DFT results

| formula | space group | case | theory | remark | electron effective mass m* [mₑ] |
|---|---|---|---|---|---|
| In2Po5 | C2/m | sheet, 1 layer | r2SCAN+D3(BJ) | - | 0.23 |
| Rb2VF2Cl4 | C2/m | - | LDA+U | doubtful | 7.37 |
| K2PdS2 | Pbam | - | r2SCAN | - | 0.82 |
| TiGeTe6 | #12 | - | HSE06+D3(BJ) | - | 0.24 |
| Cs2PbSbH | #11 | - | r2SCAN+rVV10 | - | 0.19 |
| Sc2LiAgHf2Se8 | Imm2 | - | PBEsol | - | 0.36 |
| Lu5Sc3C6 | #1 | - | PBEsol | doubtful | 0.11 |
| CaMgS2 | #63 | - | SG4 | - | 0.56 |